Simulation summary

Compound & System & Theory & Remark & Result \\
\hline
ferroelectric orthorhombic HfO2 & substitutional N on the O site, charge +2, at a 3-fold site of O, C1 symmetry, local vibrational mode: the only one, mainly a stretch of O-N & r2SCAN & its lab check passed, but had no case like this & harmonic ¹⁴N → ¹⁵N isotope shift for the defect N atom -17.1 cm^-1; Δω_harm (¹⁶O → ¹⁸O at an O site 1.41 Å from the defect N) -23.8 cm^-1 \\
single Cu atom adsorbed on the Ru(0001) surface at 1/4 ML N coverage & - & PBEsol & the added element's arrangement is assumed & d(ad–N), shortest, most stable site 1.93 Å; Bader charge at the lowest-energy site 0.35 e \\
pristine Ni(111) & ordered monolayer of C6H6O (R-OH → RO* + ½ H2, R = phenyl), 3.85 molecules per nm², 2 per cell & rev-vdW-DF2 & not checked against measurements & substrate workfunction (WF) before SAM deposition 5.36 eV \\
bare Cu(110) & ordered monolayer of the amine C18H39N (R-NH2 → RNH2*, R = octadecyl), 5.58 molecules per nm², 1 per cell & rev-vdW-DF2 & this kind of calculation missed its lab check; such tilts were far too large & chain tilt angle from the surface normal 20 ° \\
amorphous indium gallium zinc oxide with an atomic ratio of In:Ga:Zn = 4:2:3 & O atom (bonded to 3 In and 1 Zn; 2.56 Å from the defect) at an O vacancy with one H 2.2 Å away (charge -1; as H on metal; the missing O was bonded to 1 In, 1 Ga and 2 Zn; the metals nearest to the vacant site are Zn at 1.4 Å, Ga at 1.5 Å, Zn at 2.0 Å, In at 2.4 Å and Zn at 3.4 Å) & LAK on r²SCAN geometries & such values missed their lab check; a learned potential made the glass; it may ionize in a larger cell; metals trap two of the electrons, and in HSE06 such forms are almost never as stable as charge +1 & oxygen-17 quadrupolar coupling C_Q -2.92 MHz \\
(101)-oriented alpha-cristobalite SiO2 with a silanol number of 4.9 OH/nm2 (all single silanols) & reaction O-W(NtBu)2(NMe2)* + NH3 → O-W(NtBu)2(NH2)* + HNMe2 (co-reactant's ligand exchange; following O-H* + W(NtBu)2(NMe2)2 → O-W(NtBu)2(NMe2)* + HNMe2; the grafted W is bonded to one O of the surface), 1.63 nm² cell & transition-state theory on HSE06-D3(BJ)//r²SCAN+rVV10 & r2SCAN+rVV10 missed its lab check on barriers; a higher saddle may lie on the way; the products lie above the transition state & decadic logarithm of the unimolecular rate constant (s⁻¹) for reaction of the adsorbed complex at 300 °C 2.8; decadic logarithm of the unimolecular rate constant (s⁻¹) for reaction of the adsorbed complex at 400 °C 4.0 \\
amorphous indium gallium zinc oxide with an atomic ratio of In:Ga:Zn = 2:3:1 & O atom (bonded to 1 In and 2 Ga; 3.84 Å from the defect) at an O vacancy (charge 0; the missing O was bonded to 3 In; nearest metals In at 1.4 Å, In at 2.1 Å, In at 2.2 Å, Ga at 3.1 Å and Zn at 3.3 Å) & HSE06 on r²SCAN geometries & such values missed their lab check; a learned potential made the glass; the sign means little, as η is near 1 & oxygen-17 quadrupolar coupling C_Q 5.49 MHz \\
4H-SiC & substitutional Ba on the C site, 4H polytype, hexagonal (h) C site, charge +2, 2 unpaired electrons, no free-carrier scattering, 1e20 defects/cm³, averaged over directions & HSE06 (partly with r²SCAN force constants) + T-matrix and Boltzmann transport & the same calculation in r2SCAN missed its lab check on dopants that give free carriers; the defect's scattering is probably a little low; leaves out scattering by the defect's spin or reorientation; from a small supercell, whose images affect the defect strongly & relative lowering of the 300 K lattice thermal conductivity 72 %; increase in thermal resistivity at 300 K 5.3 m K/kW \\